TiSi<sub>3</sub>O<sub>8</sub> [C2/m]
functional: PBE
Si-site bond length averaged over the 6 nearest neighbours: 1.812 Å

SnGe7 [Cm], at 2 GPa
functional: PBE
cell volume per atom: 24.6 Å^3/atom

ordered Zr<sub>0.4</sub>Ti<sub>0.6</sub>N [C2/m]
functional: SevenNet-l3i5 (machine-learned potential)
formation energy from the elements: -1.69 eV/atom

NaCaVF6 [P-31c]
functional: r²SCAN
highest spin moment of any atom: 1.850 μB

NiPt [P-6m2], on the lattice of NiAg
functional: r²SCAN
remark: doubtful
mean Fermi speed: 2.845 10⁵ m/s

Zn2Ga3AlO8 [R-3m], +1.5% biaxial strain in the (0001) plane
functional: HSE06@PBE
calculated lowest direct band-gap energy E<sub>dir</sub>: 4.447 eV

Mn<sub>2</sub>AuZn [P4/mmm], -1.5% uniaxial strain along [001]
functional: PBE
net magnetization: 0.00 Bohr magnetons per atom

ordered PbZr<sub>0.5</sub>Ti<sub>0.5</sub>O<sub>3</sub> [P4/mmm]
functional: PBEsol
a: 4.048 Å
lattice constant c: 8.020 Å
crystallographic density D<sub>x</sub>: 8.206 g/cm3
average nearest-neighbor distance: 2.140 Å